Simulation summary

With DFT-r2SCAN, we obtain for Br5 Fr1 K4 (#71) (+2.4% uniaxial deformation along [010]) a longest Fr–neighbour distance in the first coordination sphere of 3.629 Å and a strain averaged over the two transverse directions of -0.260 %.